Calculated properties

DFT (LDA) run on PtSSe (P3m1) (remark: doubtful: it relaxed to a cell whose proportions differ from the given one's by over 8%) finished: density of states within about 0.4 eV of the Fermi level = 0.250 states/eV per atom
vdW-DF3-opt1 run on CdTlCl (P4/nmm, #129) finished: density of states within about 0.4 eV of the Fermi level = 0.113 states/eV per atom